r2SCAN+rVV10 run on otherwise hydrogen-covered germanium (001)-(2×1) surface, reaction NH3(g) → NH2* + H* (dissociative adsorption) at the two atoms of one dimer (bare Ge and bare Ge), in-plane supercell area 2.56 nm² finished: TS distance between the N and Ge atoms that become bonded = 1.96 angstrom, TS distance between the H and Ge atoms that become bonded = 1.76 angstrom, d(N–H) at the TS (bond cleaved) = 1.53 angstrom, lower bound on the imaginary mode frequency at the first-order saddle point = 1220 cm-1